Calculations on V₃Mo₃Sb₂ in R32 with v2-sregTM yield a density of electronic states g(E) within roughly 0.2 eV on either side of the Fermi level of 0.657 states/eV per atom.
With DFT-HSE06, we obtain for Ti₃GaC(110) surface in C2/m (thickness t = 5.9 Å) a density of electronic states g(E) within roughly 0.2 eV on either side of the Fermi level of 0.422 states/eV per atom.
Calculations on IrPdGe₂ in Pmn2₁ with DFT-r2SCAN yield a density of electronic states g(E) within roughly 0.2 eV on either side of the Fermi level of 0.162 states/eV per atom.
With DFT-PBEsol, we obtain for the (10-11) surface of Ca4Zn2Al in R-3m (8.7 Å film) a density of electronic states g(E) within roughly 0.2 eV on either side of the Fermi level of 0.775 states/eV per atom.
Calculations on TaVWSi₆(010) surface in Fmm2 (thickness t = 15.8 Å) with DFT-r2SCAN yield a density of electronic states g(E) within roughly 0.2 eV on either side of the Fermi level of 0.421 states/eV per atom.
Calculations on TiTaAlN(112̄0) surface in P6̄m2 (thickness t = 4.5 Å) with r2SCAN+SOC yield a density of electronic states g(E) within roughly 0.2 eV on either side of the Fermi level of 0.540 states/eV per atom.
With DFT-PBEsol, we obtain for SmTl₃(111) surface in Pm3̄m (thickness t = 5.5 Å) (remark: doubtful) a density of electronic states g(E) within roughly 0.2 eV on either side of the Fermi level of 3.049 states/eV per atom.
Calculations on CoMnS₃(010) surface in P2₁/m (thickness t = 9.8 Å) with DFT (LDA) (remark: doubtful) yield a density of electronic states g(E) within roughly 0.2 eV on either side of the Fermi level of 0.655 states/eV per atom, a DOS spin polarization near EF of -8.58 % and a maximum local spin moment of 1.841 Bohr magnetons.
With DFT-HSE06, we obtain for La₄Pd₂Sn₅(110) surface in C2/m (thickness t = 4.3 Å) a density of electronic states g(E) within roughly 0.2 eV on either side of the Fermi level of 0.612 states/eV per atom.
With DFT-HSE06, we obtain for a (001)-oriented film of ZrTi₃Nb₃ (≈15-Å-thick layer with the outermost Zr substituted by Sc, indices in the ordered crystal's lattice basis) a density of electronic states g(E) within roughly 0.2 eV on either side of the Fermi level of 0.984 states/eV per atom.
Calculations on UCuGe(112̄0) surface in P6̄m2 (thickness t = 4.1 Å) with DFT-PBEsol yield a density of electronic states g(E) within roughly 0.2 eV on either side of the Fermi level of 2.511 states/eV per atom, a DOS spin polarization near EF of 60.47 % and a maximum local spin moment of 1.915 Bohr magnetons.
Calculations on TiAuAl(110) surface in I4mm (thickness t = 4.1 Å) with AM05 yield a density of electronic states g(E) within roughly 0.2 eV on either side of the Fermi level of 1.483 states/eV per atom.
With DFT-PBEsol, we obtain for the (010) surface of In2AlSb3 in Cm (5.8 Å film) a density of electronic states g(E) within roughly 0.2 eV on either side of the Fermi level of 0.356 states/eV per atom.
With DFT-r2SCAN, we obtain for a (010)-oriented film of ScHfAu₄ (~9 Å thick ({100} of the parent tetragonal lattice), outermost Au replaced by Pt) a density of electronic states g(E) within roughly 0.2 eV on either side of the Fermi level of 0.579 states/eV per atom.
With rev-vdW-DF2, we obtain for an isolated sheet of Pt₃SSe₂Te₃ in Cm (2 layers thick) a density of electronic states g(E) within roughly 0.2 eV on either side of the Fermi level of 0.250 states/eV per atom.
With DFT-r2SCAN, we obtain for MoCoNi₂Si₅(010) surface in Imm2 (thickness t = 3.8 Å) a density of electronic states g(E) within roughly 0.2 eV on either side of the Fermi level of 0.699 states/eV per atom.
Calculations on Pt₇Ni₄(100) surface in P1̄ (thickness t = 13.6 Å) with DFT-r2SCAN yield a density of electronic states g(E) within roughly 0.2 eV on either side of the Fermi level of 0.814 states/eV per atom, a DOS spin polarization near EF of -40.71 % and a maximum local spin moment of 1.148 Bohr magnetons.
With DFT-r2SCAN, we obtain for Mg₃Sc₄Al(110) surface in P4/mmm (thickness t = 4.9 Å) (remark: doubtful) a density of electronic states g(E) within roughly 0.2 eV on either side of the Fermi level of 1.178 states/eV per atom.
With DFT-r2SCAN, we obtain for Hf₃Co₂NiSi₃(112̄0) surface in P3m1 (thickness t = 7.9 Å) a density of electronic states g(E) within roughly 0.2 eV on either side of the Fermi level of 0.532 states/eV per atom.
With DFT-PBEsol, we obtain for a (11-20) film of Zr4CSb2As (about 7 Å thick, with Sn for the outermost Sb) a density of electronic states g(E) within roughly 0.2 eV on either side of the Fermi level of 0.812 states/eV per atom.
With DFT-HSE06, we obtain for the (110) surface of V2WRh in P4/mmm (4.3 Å film) a density of electronic states g(E) within roughly 0.2 eV on either side of the Fermi level of 0.564 states/eV per atom.
Calculations on WPd₈(110) surface in I4/mmm (thickness t = 17.4 Å) with TASK yield a density of electronic states g(E) within roughly 0.2 eV on either side of the Fermi level of 0.661 states/eV per atom.
Calculations on MoCo₈ in I4/mmm with BEEF-vdW (remark: doubtful) yield a density of electronic states g(E) within roughly 0.2 eV on either side of the Fermi level of 1.232 states/eV per atom, a DOS spin polarization near EF of -60.26 % and a maximum local spin moment of 1.321 Bohr magnetons.
Calculations on Sc₂Zr₃C₄(110) surface in C2/m (thickness t = 12.5 Å) with vdW-DF2 yield a density of electronic states g(E) within roughly 0.2 eV on either side of the Fermi level of 0.454 states/eV per atom.